Simulation summary

Ga5PAs2Sb2 (space group R3m), (11-20) facet, 6.2 Å slab by r²SCAN -> calculated energy gap 0.46 eV
Ba3Sr2CdO6 (space group Pmmm) by GGA-PBEsol -> mean interatomic distance between barium and its 6 nearest neighbouring atoms 2.634 angstrom
SnSi3 (space group Pmma), (100) surface, 6.0 Å film, hydrogen-capped by GGA-PBE -> z_max − z_min of the non-H nuclei in the slab 4.324 angstrom, smallest separation between two non-hydrogen atoms 2.357 angstrom
Li2NbOsO6 (space group R3) by optB88-vdW (remark: doubtful) -> density of states within about 0.4 eV of the Fermi energy 0.515 states/eV per atom
CuAu-type LiBi by r²SCAN -> density of states within about 0.2 eV of the Fermi energy 0.303 states/eV per atom, average Fermi velocity 14.35 10⁵ m/s
In3GaP3As (space group R3m) by GGA-PBE -> calculated E_LUMO − E_HOMO 0.164 eV
CdZnSeTe (space group R3m), (11-20) facet, 8.6 Å slab by PET-OMat-S (machine-learned potential) -> surface energy per unit area 0.24 J/m2
Li2F (space group P-3m1), (11-20) surface, 7.2 Å film by LDA -> calculated energy gap 0.00 eV
SbGaSe2Te (space group R3m) by SevenNet-0 (machine-learned potential) (remark: doubtful: it includes the strain energy of another functional's geometry) -> ΔEf -0.28 eV per atom
Sr2ScVO6 (space group I4/m) by LDA (remark: doubtful) -> directional harmonic mean hole mass ⟨1/mh*⟩⁻¹ 1.659 m_0
Al2CO (space group R3m), (11-20) surface, 9.7 Å film by r²SCAN -> E_vac − E_VBM 5.01 eV
Hf3ZrC3N (space group R3m), B substituting for C (site 3 of 3), 1 in 12 by GGA-PBEsol -> unit-cell parameter a 3.260 angstrom, c-axis length 31.87 angstrom, mean distance between the dopant and its 6 nearest neighbours 2.319 angstrom, lattice volume change on a per-atom basis 0.641 %
TaNb2CN2 (space group Immm), (001) facet, 4.7 Å slab by PET-OMat-S (machine-learned potential) -> surface energy per unit area 1.53 J/m2
BaPbSr2Ti4O12 (space group P4/mmm) by HSE06 -> calculated energy gap 3.18 eV
L12 Pd3Fe (space group Pm-3m), (111) facet, 11.2 Å slab by GGA-PBE -> surface energy per unit area 1.42 J/m2
CrAu7 (space group Fm-3m), neutral vacancy on the Au sublattice (next to 12 Au), simulation box of 32 atoms by GGA-PBEsol -> mean outward NN displacement Δr around the defect -0.058 angstrom, largest atomic shift in the host crystal 0.058 angstrom